DFT results

Crystal; Functional; Remark; Result
one Cr atom on suspended single-layer 1H-MoS2 with two adjacent S2 double vacancies, each an empty column; rev-vdW-DF2 on r2SCAN+rVV10 geometries; "not checked against measurements; assumes that the spin changes freely"; cross-layer diffusion barrier starting at the landing site 1.48 eV
one Sc atom on a free-standing pristine MoTe2 monolayer with the trigonal prismatic 1H structure; HSE06+rVV10 on r2SCAN+rVV10 geometries; "not checked against measurements; a trap on the path costs more to leave; assumes that the spin changes freely"; cross-layer diffusion barrier starting at the landing site 0.50 eV
1H-WSe2 monolayer, free-standing, with one top-side Se point vacancy and one Cr atom; r2SCAN+rVV10; "not checked against measurements; assumes that the spin changes freely"; "crossing barrier from the upper face to the lower face, with the landed adatom as initial state 3.11 eV; bottom-to-top penetration barrier (Eb) from the as-landed adsorbed state 1.47 eV"
one Cu atom on free-standing graphene with a single C vacancy under 2% biaxial tensile strain; rev-vdW-DF2 on r2SCAN+rVV10 geometries; "not checked against measurements; assumes that the spin changes freely; leaving the opening costs more"; cross-layer diffusion barrier starting at the landing site 1.07 eV
single Bi atom on unsupported 1H-phase WSe2 monolayer with one W atom removed; HSE06+rVV10 on r2SCAN+rVV10 geometries; "not checked against measurements; a trap on the path costs more to leave; from below, a trap on the path costs more to leave; assumes that the spin changes freely; leaving the opening costs more"; "crossing barrier from the upper face to the lower face, with the landed adatom as initial state 1.30 eV; bottom-to-top penetration barrier (Eb) from the as-landed adsorbed state 1.30 eV"
single Al atom on free-standing monolayer 1H-MoS2 doped with O at both S sites of one column; rev-vdW-DF2 on r2SCAN+rVV10 geometries; not checked against measurements; cross-layer diffusion barrier starting at the landing site 3.93 eV
single V atom on freestanding pristine monolayer HfSe2 in the 1T phase; rev-vdW-DF2 on r2SCAN+rVV10 geometries; not checked against measurements; cross-layer diffusion barrier starting at the landing site 1.83 eV
one Pd atom on a free-standing trigonal-prismatic (1H) MoS2 monolayer missing two adjacent S atoms from its upper face; rev-vdW-DF2 on r2SCAN+rVV10 geometries; not checked against measurements; "crossing barrier from the upper face to the lower face, with the landed adatom as initial state 4.55 eV; bottom-to-top penetration barrier (Eb) from the as-landed adsorbed state 2.87 eV"
one W atom on free-standing pristine graphene, at 2% biaxial tension; RPBE on r2SCAN+rVV10 geometries; "not checked against measurements; assumes that the spin changes freely"; cross-layer diffusion barrier starting at the landing site 4.96 eV
1H-MoSe2 monolayer, free-standing, with one top-side Se point vacancy and one Au atom; r2SCAN+rVV10; not checked against measurements; "crossing barrier from the upper face to the lower face, with the landed adatom as initial state 5.24 eV; bottom-to-top penetration barrier (Eb) from the as-landed adsorbed state 2.83 eV"
single Bi atom on suspended graphene with a hexavacancy (one C6 ring missing) whose 6 rim atoms are each saturated with one F; rev-vdW-DF2 on r2SCAN+rVV10 geometries; "not checked against measurements; a trap on the path costs more to leave; the highest hop lies on one face, not in the crossing"; cross-layer diffusion barrier starting at the landing site 1.18 eV
single Pt atom on suspended 1H-MoS2 monolayer with a nearest opposite-face pair of S vacancies at 6% biaxial tension; HSE06+rVV10 on r2SCAN+rVV10 geometries; not checked against measurements; cross-layer diffusion barrier starting at the landing site 0.00 eV